Simulation summary

Compound & Symmetry & System & Functional & Result \\
\hline
MoP (molybdenum monophosphide) & P-6m2, #187 & (11-22) facet & r²SCAN & electron work function 4.54 eV \\
SrCd2Sb2 & P-3m1 & - & HSE06 with spin-orbit coupling & calculated band gap 0.40 eV \\
mixed-valence perovskite CsAuI3 & - & - & r²SCAN+rVV10 & mass density 5.83 g cm⁻³; energy relative to the most stable decomposition products -48 meV per atom; energy of cohesion 2.61 eV per atom \\
CuReN2 & P6_3/mmc, #194 & - & r²SCAN & incompressibility 273 GPa \\
LiBeVO4 & R3 & - & DD-r²SCANH & DD-r2SCANH minimum direct gap minus fundamental gap 0.00 eV \\
Ca2Ir2In & Immm, #71 & - & r²SCAN & V/N 22.0 A^3/atom \\
CsHf12Sb6P6Te3 & P31m, #157 & - & r²SCAN+rVV10 & V/N 25.3 A^3/atom \\
Sc3Bi2Br2 & R-3m & - & r²SCAN+D4 & modulus of rigidity 18 GPa; elastic modulus 44 GPa \\